Compound & Symmetry & Theory & Shear elastic modulus [GPa] & Young's modulus E [GPa] \\
\hline
Mg4VO5 & R-3m & r2SCAN+U & 129 & 309 \\
Fe3NiP2 & Pmc21 & DFT-r2SCAN & 95 & 241 \\
magnesium iridium oxide Mg₃IrO₆ & P2₁/c, monoclinic & DFT-r2SCAN & 82 & 209 \\
copper ruthenium oxide CuRu₂O₆ & Immm, orthorhombic & r2SCAN+U & 104 & 265 \\
B₂Be₁₉C₉ & P6₃mc, hexagonal & DFT-PBEsol & 227 & 497 \\
lithium molybdenum oxide LiMoO₃ & R3c, rhombohedral & DFT-r2SCAN & 102 & 246 \\
intermetallic Mn₃Al₅ & I4/mmm, tetragonal & DFT-r2SCAN & 86 & 200 \\
intermetallic NiPd₃ & P6₃/mmc, hexagonal & DFT-PBEsol & 50 & 138 \\